Calculated properties

formula; symmetry; experiment; functional; result
Gd4GaSbS9; Aea2; band gap = 2.41 eV (orthorhombic); optB88-vdW; calculated least direct gap 1.44 eV
hcp Ru; P63/mmc; C33 = 640.5 GPa (hexagonal, single crystal, 293 K, ultrasonic), C44 = 180.6 GPa (hexagonal, single crystal, 298 K), C66 = 187.5 GPa (hcp, 300 K); r2SCAN+rVV10; "elastic constant C33 713 GPa; elastic constant C44 204 GPa; elastic constant C66 212 GPa"